compound & symmetry & method & result \\
\hline
ordered Ga0.5Al0.5BN2 & R3m & r2SCAN+rVV10 & computed smallest direct gap 4.042 eV \\
HgAs2 & P-3m1 & PBEsol & shear modulus (Hill average) 17.20 GPa; Young's modulus (Hill average) 45.18 GPa; elastic constant C11 89.94 GPa; elastic constant C12 21.08 GPa; elastic constant C13 30.82 GPa; elastic constant C33 40.46 GPa \\
BaIrGe3 & Fmm2 & SOGGA11 & volume 21.6 Å³ per atom \\
PdRhIn2 & P4/mmm & PET-OMat-S (machine-learned potential) & bulk modulus 126 GPa \\